## Hf2Al3C4 (#194), with the lattice vectors of Ti2Al3C4
DFT-PBE results
average nearest-neighbor distance: 2.044 angstrom
Hf-site bond length averaged over the 6 nearest neighbours: 2.323 angstrom